First-principles data

| Compound | System | Functional | Remark | Binding energy referenced to interstitial hydrogen 7.1 Å inside the silicon (positive when bound, Fermi level at the silicon valence band edge) [eV] | Binding energy Eb vs. H_i located 7.1 Å into the Si (EF at mid-gap of Si, positive = bound) [eV] | Energy gained on trapping H from an interstitial site 7.1 Å deep in the Si with EF at the bottom of the Si conduction band [eV] |
|---|---|---|---|---|---|---|
| Se replacing one Si atom near the interface of the SiO2/Si(001) stack after H addition | 3.7 Å into the Si from interface 1 | HSE06 | one site in one model; not checked against measurements | 0.92 | 1.83 | 1.54 |